Calculated properties

Formula  System  Method  Remark  Core-level O 1s binding-energy shift (relative to its element's mean in the defect-free film) [eV]
low-density a-InGaZnO4 (ρ = 4.75 g/cm³)  O atom (neighbours Ga at 1.81 Å (which has 4 O), In at 2.09 Å (5 O), Zn at 2.18 Å (5 O), In at 2.41 Å (5 O)), defect-free, quenched sample 8  LAK ΔSCF on r2SCAN geometries  not checked against measurements; a learned potential made the glass  -0.07